We ran r²SCAN on a (310)-oriented Ag2 Sr3 surface in P4/mbm, No. 127 (remark: on (310), next to Sr) and found that its dissociative chemisorption energy of N2 with fragments on neighbouring sites at the r²SCAN level is -1.12 eV.